Within r²SCAN molecular dynamics, the recoil ejection of MoBr from the surface of initially clean Mo(110) with 4.8 Br atoms added per nm² (outward-normal kick to the whole MoBr group incl. shared ligands, 10 Mo-Mo and 2 Br-Mo bonds to the surface, Mo 2.13 Å below the highest atom, 0.84 nm² cell, 0 K, single trajectory at 9.63 eV recoil) is found to have a highest force resisting detachment of MoBr from the surface of 3.31 eV/Å, a Δz of MoBr at F_max of 0.520 angstrom, a polar emission angle of MoBr on clearing the surface of 29 °, a lateral kinetic energy of MoBr as it clears the surface of 0.04 eV, an E_kin (rot. + vib.) of the outgoing MoBr as it escapes the surface of 0.48 eV and a slab KE as the MoBr fragment clears the surface of 0.59 eV.